DFT results

| formula | space group | system | method | remark | result |
|---|---|---|---|---|---|
| monoclinic SSe<sub>7</sub>W<sub>4</sub> | Pm, monoclinic | neutral vacancy on the tungsten sublattice (site 2 of 4), periodic cell with 24 atoms | GFN1-xTB (tight binding) | doubtful: it relaxed to a cell whose proportions differ from the given one's by over 8% | calculated E<sub>gap</sub> (HOMO-LUMO) 0.032 eV |
| trigonal S<sub>5</sub>SeSn<sub>2</sub>Zr | P3m1, trigonal | phosphorus-on-selenium substitution, substitution level 1/4 | PBE0 | - | calculated E<sub>gap</sub> (HOMO-LUMO) 0.000 eV |
| monoclinic AgAuTe<sub>4</sub> | P2/c, monoclinic | neutral vacancy on the tellurium sublattice (4-fold site), periodic cell with 24 atoms | DFT (LDA) | - | calculated E<sub>gap</sub> (HOMO-LUMO) 0.000 eV |
| monoclinic HfO<sub>8</sub>Ti<sub>3</sub> | Cm, monoclinic | nitrogen-on-oxygen substitution (site 2 of 8), doped with 12.5% nitrogen | HSE06+D3(BJ) | - | calculated E<sub>gap</sub> (HOMO-LUMO) 2.066 eV; net spin magnetic moment per cell 1 μ_B; maximum local spin moment 0.574 μ_B |
| trigonal MoSTe<sub>3</sub>W | P-3m1, trigonal | neutral antisite tungsten on the tellurium sublattice (site 1 of 3), periodic cell with 36 atoms | rev-vdW-DF2 | - | calculated E<sub>gap</sub> (HOMO-LUMO) 0.000 eV |
| antiperovskite CTlY<sub>3</sub> | - | neutral vacancy on the carbon sublattice, periodic cell with 40 atoms | DFT-PBEsol | - | calculated E<sub>gap</sub> (HOMO-LUMO) 0.000 eV |
| monoclinic CrHO<sub>2</sub> | Pm, monoclinic | neutral vacancy on the chromium sublattice, periodic cell with 32 atoms | DFT-PBEsol | - | calculated E<sub>gap</sub> (HOMO-LUMO) 0.000 eV |
| trigonal Ge<sub>3</sub>Si | P3m1, trigonal | phosphorus-on-germanium substitution (site 5 of 6), substitution level 1/24 | GFN1-xTB (tight binding) | - | calculated E<sub>gap</sub> (HOMO-LUMO) 0.000 eV |
| monoclinic GeSi<sub>2</sub> | Cm, monoclinic | neutral vacancy on the silicon sublattice (site 3 of 8), periodic cell with 24 atoms | DFT-r2SCAN | - | calculated E<sub>gap</sub> (HOMO-LUMO) 0.000 eV |
| trigonal Ge<sub>2</sub>SbScSe<sub>5</sub> | P3m1, trigonal | gallium-on-germanium substitution (site 2 of 2), doped with 25% gallium | rev-vdW-DF2 | - | calculated E<sub>gap</sub> (HOMO-LUMO) 0.000 eV |
| cubic palladium ditelluride | Pa-3, cubic | - | WC | doubtful | calculated E<sub>gap</sub> (HOMO-LUMO) 0.111 eV |
| CdHgSeTe | Pmm2 | Cl substituting for Te, 12.5% Cl | DFT (LDA) | - | calculated E<sub>gap</sub> (HOMO-LUMO) 0.000 eV |
| orthorhombic S<sub>3</sub>TeW<sub>2</sub> | Imm2, orthorhombic | neutral vacancy on the tungsten sublattice (site 3 of 3), periodic cell with 24 atoms | DFT-PBE | - | calculated E<sub>gap</sub> (HOMO-LUMO) 0.000 eV |
| trigonal C<sub>6</sub>Si<sub>5</sub>Sn | P3m1, trigonal | phosphorus-on-carbon substitution (site 6 of 6), substitution level 1/24 | DFT (LDA) | - | calculated E<sub>gap</sub> (HOMO-LUMO) 0.000 eV |
| rhombohedral As<sub>3</sub>Ga<sub>4</sub>Sb | R3m, rhombohedral | silicon-on-gallium substitution (site 1 of 4), doped with 25% silicon | DFT-PBE | - | calculated E<sub>gap</sub> (HOMO-LUMO) 0.000 eV |
| trigonal Ge<sub>3</sub>Si<sub>5</sub> | P3m1, trigonal | neutral vacancy on the germanium sublattice (site 1 of 3), periodic cell with 32 atoms | DFT-HSE06 | doubtful: the moment doesn't fit the electron count, so bands are partly filled on this k-mesh | calculated E<sub>gap</sub> (HOMO-LUMO) 0.000 eV; net spin magnetic moment per cell 0.547 μ_B; maximum local spin moment 0.136 μ_B |